Calculated properties

tetragonal Sr3Ti2O7(001)/tetragonal SrS2(100) interface, lattice match 2; r2SCAN+rVV10; work of separation 0.624 J m-2; smallest cross-interface atomic separation 2.65 Å; interface dipole -2.01 eV
cubic La2O3(110)/cubic Si(110) interface; r2SCAN+rVV10; work of separation 1.95 J m-2; smallest cross-interface atomic separation 1.70 Å; interface dipole -3.75 eV
cubic RhSi(111)/rhombohedral MoS2(0001) interface; r2SCAN+rVV10 (remark: this method failed a lab check: work of separation); work of separation 1.36 J m-2
monoclinic NbAs2(10-1)/cubic LaP(100) interface; r2SCAN+rVV10 (remark: this method failed a lab check: work of separation); work of separation 0.871 J m-2